Computed values

We ran PET-OMat-S (machine-learned potential) on V<sub>Rb</sub> (q = 0) in cubic CsRbPdCl<sub>6</sub> in F-43m (36-atom cell, from the pure elements) and found that its energy of formation is 4.94 eV.
When V<sub>Si</sub> (q = 0) in orthorhombic Ge<sub>7</sub>Si in Pmm2 (under +3% of biaxial strain in the (100) plane ({110} on the underlying cubic axes), 32-atom cell, Si-rich) is calculated with PET-OMAD-S (machine-learned potential), the energy of formation is 2.46 eV.
When the (10-10) surface of TaN in P-62m (12.0 Å film) is calculated with AM05 (remark: doubtful: the k-mesh, or the interpolation on it, may be too coarse), the mean density of states in a window of roughly ±0.2 eV centred on E<sub>F</sub> is 0.352 states/eV per atom.
We ran GGA-PBEsol on monoclinic SnGeS<sub>3</sub>Se in C2/m and found that its energy of mixing ΔE<sub>mix</sub> (reference states: Sn<sub>2</sub>S<sub>3</sub>Se and Ge<sub>2</sub>S<sub>3</sub>Se, both in space group R-3m) is 10.30 meV atom⁻¹.